DFT results

PBEsol predicts that Ruddlesden-Popper Ba2SnO4 (I4/mmm) has a static k value of 18.1. LDA gives cubic perovskite BaZrO3 (-0.75% biaxial strain in the (001) plane) a static k value of 54.9. When unstrained BaZrO3 (Pm-3m) is measured, the static permittivity is 43 (ceramic, at 1 MHz). PBEsol predicts that H4 N2 Se1 Zn1 (No. 4) has a static k value of 6.1. PBEsol gives SrBiSbO6 (P312) a static k value of 10.4.